Calculated properties

Calculations on I⁻ formation from gaseous RuI$_2$(CO)$_3$ by electron-induced ion-pair dissociation, leaving RuI(CO)$_3$⁺ with B2GP-PLYP-D3(BJ)//ωB97X-D3(BJ) (remark: not checked against measurements) yield a thermochemical threshold E$_{th}$(0 K) of 7.04 eV.

Calculations on the band of the umbrella of CH3 bonded to C (mixed with the wag of CH2 bonded to C and N; 3 modes per cell) at the reacting site after the step O-H* + Hf(NEtMe)4 → O-Hf(NEtMe)3* + HNEtMe on (2×1)-reconstructed Si(100) surface with each dimer capped by one OH and one H and all OH on the same side of the row (in-plane cell area of 1.2 nm²) with PBEsol (remark: not checked against measurements; the product may have lower forms; rough, from few k-points) yield an infrared intensity per cell, sum of the two in-plane polarizations of 89 km/mol.

Calculations on a Zn atom (neighbours O at 1.97, 2.03, 2.06 and 2.16 Å; H at 1.71 Å; nearest metal In at 2.99 Å; 1.71 Å from the defect) at interstitial H (charge -1; as H on metal; nearest metals Zn at 1.7 Å, In at 1.8 Å, Zn at 2.9 Å, In at 3.2 Å and Ga at 3.3 Å) in amorphous InGaZnO4 of low density (4.75 g/cm³) with LAK on r²SCAN geometries (remark: such values missed their lab check; a learned potential made the glass; usually not the lowest form at this charge; the sign means little, as η is near 1) yield a ⁶⁷Zn quadrupolar coupling constant C_Q of -14.6 MHz and an EFG asymmetry parameter η of 0.97.

Calculations on Mo thermal ALD on Mo(321) with Mo(N(CH$_3$)$_2$)4 as the precursor and Al(CH$_3$)$_3$ as the co-reactant (doses: 10 Pa for 2 s then 100 Pa for 10 s, with 5 s purges) with a mean-field microkinetic model on optB88-vdW//rev-vdW-DF2 (worse than guessing on published processes) (remark: this model missed its lab check; every site acts as a step edge in the model; the model has no sink for the precursor's carbon, so any that stays limits growth; saturation is unsure, as dense layers rebuild the surface; no growth of Mo, with solid C favoured; that may be false, as this functional puts deposition too far uphill) yield a net Mo growth per cycle at 100 °C of 0.00 atoms/nm², a net Mo growth per cycle at 200 °C of 0.00 atoms/nm², a net Mo growth per cycle at 300 °C of 0.00 atoms/nm² and a net Mo growth per cycle at 400 °C of 0.00 atoms/nm².

Calculations on the gas-phase reaction ZnCl(OiPr) → ZnCl + OiPr with PBE0-D3(BJ) yield an initial-state Zn-O bond length for the ligand that is lost of 1.759 Å, a Wiberg-Mayer bond order to the leaving group (total) of 0.48, a relaxed force constant of the cleaved bond, before cleavage of 353 N/m, a q$_{Bader}$(LG), reactant (LG = leaving group) of -0.59 e and an unrelaxed electronic dissociation energy of 348 kJ mol⁻¹.

With RPBE on r²SCAN geometries, we obtain for Mn migration by the interstitial mechanism in TiAlN2 [I41/amd] (an ordered alloy) a m_Mn at the TS of 1.20 μ_B.

Calculations on a C atom (bonded to 2 H, C and S) of intact adsorbed EtSH on clean (010) face of orthorhombic NiSi (Pnma, shortest axis b) (θ = 0.89 nm⁻²) with RPBE ΔSCF on r²SCAN+rVV10 geometries (remark: not checked against measurements; the thin slab distorts; the surface is metastable, as it has a lower form; at best metastable, as a reacted form is lower) yield a core-level C 1s binding-energy shift (relative to C bonded to 2 H, C and S in gaseous EtSH, after adding the adsorbate-free surface's work function) of -1.41 eV.

With ωB97M-V//ωB97X-D3(BJ), we obtain for the gas-phase dissociative ionization e⁻ + ZrCp2Cl → ZrCpCl + Cp⁺ + 2 e⁻ (remark: not checked against measurements) a thermochemical threshold E$_{th}$(0 K) of 12.88 eV.

Calculations on migration of the Ru interstitial in monoclinic HfO$_2$ [P2$_1$/c] (path: the lowest for long-range travel within one plane, charge +1) with HSE06 (remark: the supercell may bias an open shell's anisotropy; not checked against measurements) yield a strain derivative of the migration barrier for biaxial strain in the (001) plane (tensile positive) of 86 meV/% and a slope of the hopping barrier versus tensile strain for uniaxial loading along [100] of -77 meV/%.

With HISS, we obtain for interstitial H in amorphous In-Zn oxide (In:Zn = 5:1) (174-atom sample no. 4) (remark: a learned potential made the glass; the activation energy is too high, to judge by measurements) an E$_m$ (long-range, from the deepest site), q = +1 of 1.77 eV.

Calculations on the reaction SiH4(g) + H* → SiH3* + H2(g) (exchange with a surface group; the molecule's H atom bonds to the surface group's H atom, and the rest of the molecule stays on the surface) at a surface N adatom on H-terminated AlN(0001)-(2×2) with N adatoms (A = 1.00 nm² per surface cell) with ωB97M-V//r²SCAN+rVV10 (remark: not checked against measurements) yield a surface reaction barrier from the adsorbed reactant, E$_{act}$ of 2.81 eV, an apparent activation energy (TS relative to the separated reactants) of 2.50 eV and a ΔE‡_overall, largest rise from any state to a subsequent one, desorption step included of 2.81 eV.

With ωB97M-V//ωB97X-D3(BJ), we obtain for gas-phase negative ion formation via e⁻ + PbCl$_4$ → PbCl$_3$ + Cl⁻ (remark: not checked against measurements) a thermochemical threshold E$_{th}$(0 K) of -1.00 eV.

Calculations on an O atom (bonded to 2 Ga and 1 Zn; 2.52 Å from the defect) at an O vacancy holding one H (charge +1; as H on metal; the missing O was bonded to 1 In, 1 Ga and 2 Zn; nearest metals Ga at 1.9 Å, Zn at 2.0 Å, In at 2.5 Å, Zn at 2.6 Å and Zn at 3.3 Å) in amorphous In-Ga-Zn oxide (In:Ga:Zn = 1:1:4) with LAK on r²SCAN geometries (remark: such values missed their lab check; a learned potential made the glass) yield a NQCC C_Q for ¹⁷O of 4.17 MHz.

Calculations on a surface O atom (bonded to Si, and to Si of the adsorbate; accepting an H bond from O; 1.2 Å below the adsorbate-free surface's top heavy atom) beside reacted SiH2 (inserted into a surface Si-O bond) on amorphous SiO$_2$ with a surface OH density of 4.1 nm⁻² (θ = 0.69 nm⁻²) with PBEsol ΔSCF on r²SCAN+rVV10 geometries (remark: its lab check passed, but had no case like this; one small patch, and a learned potential made the glass; the surface is metastable, as it has a lower form; other products may be lower) yield an O 1s core-level binding energy (CLBE, from the surface's pre-adsorption vacuum level, aligned to one measured peak) of 538.33 eV and an E$_B$(O 1s) − E$_B$(substrate O 1s) of 0.17 eV.

Calculations on an In atom (neighbours O at 2.07, 2.10, 2.18, 2.20, 2.35 and 2.49 Å; nearest metal In at 2.94 Å; 3.03 Å from the defect) at interstitial H (charge +1; as a hydroxyl; nearest metals In at 2.6 Å, In at 2.6 Å, In at 2.9 Å, In at 3.0 Å and In at 3.2 Å) in glassy In$_2$O$_3$ with LAK on r²SCAN geometries (remark: such values missed their lab check, which had only other elements; a learned potential made the glass) yield a ¹¹⁵In NQCC (C_Q) of -276 MHz and an EFG asymmetry parameter η of 0.53.

Calculations on a substitutional O atom in diamond-cubic Ge (spin magnetic moments of 0 and 1 μB in charge states 0 and -1, respectively) with r2SCAN (remark: it has rearranged away from the named sites; depends on the cell's size) yield a mass-weighted lattice relaxation ΔQ between the 0 and -1 charge states of 2.12 amu^½ Å and a largest atomic displacement between the 0 and -1 charge states of 0.09 Å.